First-principles data

chalcopyrite ZnGeAs₂, B replacing Ge (B_Ge), 1 in 8
functional: PET-OMat-S (machine-learned potential)
substitution energy: 0.9 eV

CaPd4Ge2 (P42/mnm), Li substituting for Pd, 1 in 16
functional: HSE06
substitution energy: 0.4 eV

Ir₂Ca₃Si₄ (C2/m), Na replacing Ca (Na_Ca) (8-fold site), 1 in 9
functional: HSE06
substitution energy: 1.3 eV

TaW6Mo (P4/mmm), Zr substituting for Ta, 1 in 4
functional: PBEsol
substitution energy: 0.5 eV

orthorhombic GaLaO₃, Ge replacing O (Ge_O) (site 1 of 2), 1 in 24
functional: PBEsol
substitution energy: 8.8 eV

Zn₂Ni₆N (P4/mmm), Co replacing Zn (Co_Zn), 1 in 8
functional: MACE-MPA-0 (machine-learned potential)
substitution energy: 1.0 eV

ScGe2 (C2/c), Al substituting for Ge (site 2 of 3), 1 in 32
functional: PET-MAD-S 1.6 (machine-learned potential)
substitution energy: 0.1 eV

Sn₂CdPbSe₄ (P2/m), Cl replacing Se (Cl_Se) (next to 1 Cd, 2 Pb and 3 Sn), 1 in 16
functional: vdW-DF2
remark: doubtful: it includes the strain energy of another functional's geometry
substitution energy: -1.2 eV